When KAlBi (space group Amm2) is calculated with r2SCAN meta-GGA, the volume is 36 Å³/atom.
We ran r²SCAN+rVV10 on Al2TiS4 (space group Cmcm) (remark: the magnetic order is undecided) and found that its net moment is 0.0 μB/atom.
We ran r2SCAN meta-GGA on Mn5Si3B (space group P6_3/mcm, no. 193) and found that its density is 5.98 g/cm³, its energy above competing phases is 30 meV/atom, its cohesive energy is 4.39 eV/atom and its states at Fermi level is 0.33 per eV per atom.
We ran GW (G₀W₀@r²SCAN) on potassium tetrafluoroargentate(III) (space group Cmcm, no. 63) (start: r²SCAN) and found that its calculated band gap is 6.5 eV.
We ran r²SCAN, harmonic on CsIn2 (space group Pm-3m, no. 221) and found that its lowest optical phonon at Γ (negative if imaginary) by r2SCAN is 18 cm⁻¹, its highest phonon at Γ without the LO shift by r2SCAN is 162 cm⁻¹, its lowest phonon among the waves that double the cell (negative if imaginary) by r2SCAN is -9 cm⁻¹, its most imaginary phonon (negative, or 0 if there is none) by r2SCAN is -9 cm⁻¹ and its top of the phonon spectrum by r2SCAN is 162 cm⁻¹.
We ran r²SCAN+rVV10 on Cu4Pd5Te8 (space group R3m, no. 160) (spin-restricted) and found that its volume is 21 Å³/atom.
We ran r2SCAN meta-GGA on HfFeCo2 (space group P4/mmm, no. 123) and found that its net moment is 1.4 μB/atom.
We ran r2SCAN meta-GGA on BaMn3FeF11 (space group P6_3, no. 173) and found that its energy of formation is -3.1 eV/atom.